{"compound": "amorphous In-Zn oxide (In:Zn = 1:3)", "system": "O atom (neighbours In at 2.11 Å (which has 5 O), Zn at 2.12 Å (4 O), In at 2.17 Å (5 O), In at 2.20 Å (6 O); 2.89 Å from the defect) at an O vacancy (charge +1; the missing O was bonded to 2 In and 2 Zn; nearest metals In at 2.0 Å, Zn at 2.4 Å, In at 2.5 Å, Zn at 2.7 Å and Zn at 2.8 Å)", "method": "r2SCAN meta-GGA", "remark": "not checked against measurements; a learned potential made the glass; it may ionize in a larger cell; this form is never the stable one in HSE06", "contact hyperfine parameter for O-17 [MHz]": -64.0, "smallest-magnitude ¹⁷O A-tensor principal component [MHz]": -54.0, "¹⁷O hyperfine principal value (intermediate in magnitude) [MHz]": -54.5, "¹⁷O HFC tensor principal value of greatest magnitude [MHz]": -83.6}
{"compound": "anatase TiO2", "space_group": "I41/amd", "system": "vacancy of Ti, charge -3, spin 1/2, about C2v symmetry, nucleus: O with 2 Ti at 1.98 Å, with the most spin", "method": "DD-PBE0 on HSE06 geometries", "remark": "this charge is never the stable one", "isotropic hyperfine interaction with the oxygen-17 nucleus [MHz]": -39.2, "uniaxial hyperfine constant b of the oxygen-17 nucleus (A∥ = a + 2b) [MHz]": -125, "¹⁷O NQCC [MHz]": -14.4, "spin density integrated over the atom's Voronoi cell [electrons]": 0.856}